First-principles data

NdCu3Fe4O12 [Im-3] by Meep, on r²SCAN+U with the gap of HSE06 -> wire-grid polarizer extinction ratio at 248 nm 59.6 dB, TM transmittance of the wire-grid polarizer at 248 nm 41 %
calcium thioaluminate (CaAl2S4) [No. 70] by r²SCANh, of the electrons alone, at long wavelengths -> birefringence Δn 0.110, index of refraction (n) 2.099
Cu3TeS2 (201) surface [No. 12] by r2SCAN -> E_vac − E_F 5.64 eV
GaAlN2 [No. 33], temperature: 300 by r²SCAN+rVV10 -> lattice thermal conductivity along the c axis at 300 K (BTE, r2SCAN) 114.98 W/m·K
CaCoN [P42/mmc] by r2SCAN -> density ρ 4.20 g/cc, decomposition energy ΔE_d (compound minus competing phases) -21 meV per atom, cohesive energy per atom 4.58 eV/atom
Cu2MgSiSe2S2 [No. 31], temperature: 600, bands: hse06, carriers: holes, doping: 19 by AMSET without the carriers' screening of phonons (r²SCAN's bands fitted to HSE06's, with spin-orbit coupling) -> p-type carrier mobility at 600 K computed with AMSET 12 cm²/(V s), second-best-axis μ_p at 600 K computed with AMSET 5 cm²/(V s), fraction of hole scattering due to polar phonons in the pure crystal at 600 K 95 %, inverse hole lifetime due to polar phonons in the impurity-free crystal at 600 K 127.9 per ps, hole drift mobility μ computed using AMSET at a carrier density of 10¹⁹ cm⁻³ and 600 K 9 cm²/(V s), σ (p = 10¹⁹ cm⁻³, 600 K, AMSET) 14 S/cm
NaHf3S6 [No. 12], wavelength: 633, thickness: 10 by r²SCAN+rVV10 -> smallest eigenvalue of the plasma frequency tensor 0.89 eV, intermediate-to-maximum principal plasma frequency ratio 0.99, optical transmission window width above the lowest-energy plasmon 1.27 eV, optical reflectivity at a wavelength of 633 nm 18 %, localized surface plasmon resonance quality factor −ε_1/ε_2 at 633 nm 0.00, color coordinate L* 54
GdMn6Ge6 [P6/mmm] by r2SCAN -> V/N 14.6 Å³/atom
Ca3CoNb2O9 (100) surface [No. 14] by r2SCAN -> surface energy 1.19 J m⁻²
ferroelectric perovskite cadmium titanate (111) surface [No. 33] by r2SCAN -> surface energy 1.24 J m⁻²
Ba3FeMoO7 [No. 107] by PBEsol+U, on the structure from r²SCAN+U, of the electrons alone, at long wavelengths -> index of refraction (n) 2.395, birefringence Δn 0.168
AgCd2AlS4 [No. 121] by HSE06 -> V/N 23.4 Å³/atom